Simulation summary

Within MS-B86bl, GaYSi2 [P4/mmm] is found to have a heat of formation of -0.27 eV atom⁻¹.

Within RPA@r2SCAN, WCr2 [Fd-3m] is found to have a heat of formation of 0.10 eV atom⁻¹.

Within PBEsol+D3(BJ), Cs4TeHI [I4mm] is found to have a heat of formation of -1.07 eV atom⁻¹.

Be2SrPAs [I4mm] was studied in PBEsol, where its heat of formation equals -0.67 eV atom⁻¹.

Within BLYP, ordered Hf0.75Zr0.25 [Cmmm] is found to have a heat of formation of 0.06 eV atom⁻¹.

Within RPA@r2SCAN, Pd3Pt [I4/mmm] is found to have a heat of formation of -0.03 eV atom⁻¹.

Within BEEF-vdW, Hg2Pb3S3Te2 [R3m] (remark: doubtful: it includes the strain energy of another functional's geometry) is found to have a heat of formation of -0.24 eV atom⁻¹.

Within LDA, AuBa2N [R-3m] (remark: doubtful: it includes the strain energy of another functional's geometry) is found to have a heat of formation of -0.65 eV atom⁻¹.

Au4CaSb2 [R-3m] was studied in PBEsol, where its heat of formation equals -0.29 eV atom⁻¹.

Within TM, CuMoTi2 [P4/mmm] is found to have a heat of formation of -0.11 eV atom⁻¹.

Zn2Cd4STe5 [P3m1] was studied in HSE06 (remark: doubtful: it includes the strain energy of another functional's geometry), where its heat of formation equals -0.58 eV atom⁻¹.

SnSc2N3 [Immm] was studied in PBEsol, where its heat of formation equals -1.14 eV atom⁻¹.